Calculated properties

crystal  case  functional  remark  transition level below conduction band (+1/-1) [eV]  transition level below conduction band (+1/-1, after any downhill hop at each charge) [eV]
V_O–H complex with a single H in low-density a-InGaZnO$_4$ (density 5.24 g/cm³)  mean over sites  HSE06 (relaxed in HSE06)  a learned potential made the glass; not checked against measurements; the RPA puts such levels lower in energy; some of its traps are shallow in r2SCAN, and may ionise in a larger cell  -0.38  -0.52